First-principles data

We ran PW91 on NaBiO2 (P4mm) (at 2.5 GPa) and found that its calculated min. direct gap is 1.251 eV.
We ran DFT-HSE06 on InGaAl2S5O (P1) (biaxial ε_∥ = +1.5%, (001) plane) and found that its calculated min. direct gap is 2.446 eV.